{"compound": "BaAu₉Bi₂", "space_group": "R3̄m, #166", "method": "r2SCAN meta-GGA", "computed band gap [eV]": 0.00}
{"compound": "ZnSb₂O₃Cl₂", "space_group": "Pnma, #62", "method": "HSE06 hybrid DFT", "computed band gap [eV]": 4.99}
{"compound": "MgPaPuO6", "space_group": "P-31c", "method": "HSE06 hybrid DFT", "computed band gap [eV]": 2.66}
{"compound": "Cs₄B₂S₅", "space_group": "Cm, #8", "method": "HSE06 hybrid DFT", "computed band gap [eV]": 2.75}
{"compound": "Ba₂BiAlSe₅", "space_group": "Cmc2₁, #36", "method": "HSE06 hybrid DFT", "computed band gap [eV]": 2.35}
{"compound": "GeTa(PO₄)₃", "space_group": "R3c, #161", "method": "HSE06 hybrid DFT", "computed band gap [eV]": 5.61}
{"compound": "SrNpBr6", "space_group": "C2/m", "method": "HSE06 hybrid DFT", "computed band gap [eV]": 2.90}
{"compound": "EuSbF₈", "space_group": "P2₁/m, #11", "method": "HSE06 hybrid DFT", "computed band gap [eV]": 4.64}
{"compound": "FrCuNiF₆", "space_group": "Imma, #74", "method": "HSE06 hybrid DFT", "computed band gap [eV]": 0.90}
{"compound": "FeInO₂Cl₂", "space_group": "Pmm2, #25", "method": "HSE06 hybrid DFT", "computed band gap [eV]": 3.42}
{"compound": "C₁₀H₁₁Cl₅N₂Re", "space_group": "P2₁/m, #11", "method": "HSE06 hybrid DFT", "computed band gap [eV]": 2.92}
{"compound": "MnZrSe3", "space_group": "C2/m", "method": "HSE06 hybrid DFT", "computed band gap [eV]": 1.07}
{"compound": "Ta2FeCoIr2Zn2", "space_group": "P-4m2", "method": "r2SCAN meta-GGA", "computed band gap [eV]": 0.00}
{"compound": "NpIr₅P₂", "space_group": "Immm, #71", "method": "r2SCAN meta-GGA", "computed band gap [eV]": 0.00}
{"compound": "Sr₂W₃O₁₀", "space_group": "C2/m, #12", "method": "r²SCAN+U", "computed band gap [eV]": 1.06}
{"compound": "PtZn₆Ga₁₂", "space_group": "R3̄, #148", "method": "r2SCAN meta-GGA", "computed band gap [eV]": 0.00}